Computed values

Hf2NSe (P63/mmc)
functional: HSE12s+SOC
calculated band-gap energy: 0.00 eV

hexagonal gadolinium sesquioxide (P-3m1), -2.4% biaxial strain parallel to (10-10)
functional: GGA-PBEsol
minimum optical phonon frequency ω_min at the Γ point (imaginary modes negative): 107.3 cm⁻¹

Ca2Pt3Cu (R-3m)
functional: HSE
density of states within about 0.2 eV of the Fermi energy: 0.421 states/eV per atom
G_VRH: 51.69 GPa
VRH Young's modulus: 135.6 GPa
C11: 211.0 GPa
C12: 92.09 GPa
C13: 69.85 GPa

Nb3CuAu2Zn6 (Cmmm), under uniaxial strain of -3.6% in the [010] direction
functional: GGA-PBEsol
density of states within about 0.4 eV of the Fermi energy: 0.416 states/eV per atom
uniaxial stress (tension positive): -3.162 GPa

IrPt5Ni3 (P31m)
functional: GGA-PBEsol
bulk modulus K: 266 GPa

Hg3Se2Te (P3m1)
functional: r²SCAN
remark: without LO-TO splitting
ω_max(Γ): 171 cm⁻¹

AlRuGa (Pmmm)
functional: SevenNet-l3i5 (machine-learned potential)
average volume per atom: 17.0 Å³ per atom

ordered AgCl0.75Br0.25 (I-42m)
functional: r2SCAN+D3(BJ)-ATM
hole effective mass (harmonic mean over directions): 0.835 m_0